[MACE-MPA-0+D3(BJ) (machine-learned potential)] Mg4HfTiO8 (magnesium hafnium titanium oxide) [P2221]: energy of formation = -3.2 eV per atom